- an O vacancy in amorphous In-Ga-Sn oxide (In:Ga:Sn = 4:1:1), Fermi level at the conduction band minimum, against ½O2: HISS (remark: a learned potential made the glass; not checked against measurements; some of its traps are shallow in r2SCAN, and may ionise in a larger cell) standard deviation over sites of the formation energy (charge 0) 0.51 eV
- substitutional chlorine impurity (Cl_O) in an amorphous oxide of In and Zn in the atomic ratio 1:5, Fermi level at the CB minimum, reservoirs ½Cl2 and ½O2: DD-PBE0 (remark: a learned potential made the glass; not checked against measurements; the sites that gave a value needn't be typical; some sites trap no further electrons; some of its traps are shallow in r2SCAN, and may ionise in a larger cell) standard deviation over sites of the formation energy (charge -1) 1.12 eV
- V_O in a-In-Sn-Zn-O (In:Sn:Zn = 3:1:2), Fermi level at the conduction band edge, relative to ½O2: HSE (remark: a learned potential made the glass; not checked against measurements) standard deviation over sites of the formation energy (charge +2) 0.53 eV
- Cl at an interstitial site in amorphous In-Ga-Zn oxide (In:Ga:Zn = 5:1:6 at. ratio), Fermi level at the conduction band edge, relative to ½Cl2: HISS (remark: a learned potential made the glass; not checked against measurements) standard deviation over sites of the formation energy (charge -1) 0.28 eV
- O vacancy holding one H in amorphous In-Ti oxide (In:Ti = 5:1), Fermi level at the CB minimum, reservoirs ½O2 and ½H2: HSE06 (relaxed in HSE06) (remark: a learned potential made the glass; not checked against measurements; single trapped electrons weren't searched, and may be lower in hybrids; some of its traps are shallow in r2SCAN, and may ionise in a larger cell; at some sites another trap is over 1 eV lower) standard deviation over sites of the formation energy (charge -1) 0.78 eV
- interstitial F in non-crystalline Ga-Zn oxide of metal ratio Ga:Zn = 2:1, Fermi level at the conduction band edge, relative to ½F2: DD-PBE0 (remark: a learned potential made the glass; not checked against measurements) standard deviation over sites of the formation energy (charge -1) 0.34 eV
- O-site vacancy in an amorphous InGaZnO4 model cooled at 3 K/ps, Fermi level at the conduction band edge, relative to ½O2: HSE (remark: a learned potential made the glass; not checked against measurements) standard deviation over sites of the formation energy (charge +2) 0.72 eV
- interstitial H in non-crystalline In-W oxide of metal ratio In:W = 14:1, Fermi level at the conduction band edge, relative to ½H2: HSE06 (relaxed in HSE06) (remark: a learned potential made the glass; not checked against measurements; single trapped electrons weren't searched, and may be lower in hybrids; some of its traps are shallow in r2SCAN, and may ionise in a larger cell) standard deviation over sites of the formation energy (charge -1) 0.39 eV
- Cl at an interstitial site in amorphous In-Ga-Zn oxide (In:Ga:Zn = 4:1:1 at. ratio), Fermi level at the conduction band edge, relative to ½Cl2: HSE06 (relaxed in HSE06) (remark: a learned potential made the glass; not checked against measurements) standard deviation over sites of the formation energy (charge -1) 0.30 eV
- V_O in a-In-Ta-O (In:Ta = 5:1), Fermi level at the conduction band edge, relative to ½O2: DD-PBE0 (remark: a learned potential made the glass; not checked against measurements; single trapped electrons weren't searched, and may be lower in hybrids; some of its traps are shallow in r2SCAN, and may ionise in a larger cell; at some sites another trap is over 1 eV lower) standard deviation over sites of the formation energy (charge 0) 0.63 eV
- O vacancy holding one H in amorphous In-Sn oxide (In:Sn = 1:1), Fermi level at the CB minimum, reservoirs ½O2 and ½H2: HSE (remark: a learned potential made the glass; not checked against measurements; some of its traps are shallow in r2SCAN, and may ionise in a larger cell; at some sites another trap is over 1 eV lower) standard deviation over sites of the formation energy (charge -1) 0.82 eV
- interstitial O in non-crystalline In-Zn oxide of metal ratio In:Zn = 1:1, Fermi level at the conduction band edge, relative to ½O2: HSE06 (relaxed in HSE06) (remark: a learned potential made the glass; not checked against measurements, and a related check on crystals missed) standard deviation over sites of the formation energy (charge 0) 0.14 eV
- O vacancy holding one H in amorphous In-Si oxide (In:Si = 5:1), Fermi level at the CB minimum, reservoirs ½O2 and ½H2: DD-PBE0 (remark: a learned potential made the glass; not checked against measurements) standard deviation over sites of the formation energy (charge +1) 0.42 eV
- interstitial H in amorphous In2O3 (in cells of 150 atoms), Fermi level at the conduction band edge, relative to ½H2: HSE06 (relaxed in HSE06) (remark: a learned potential made the glass; not checked against measurements) standard deviation over sites of the formation energy (charge +1) 0.26 eV, standard deviation over sites of the formation energy (charge -1, counting only the hydride at -1) 0.38 eV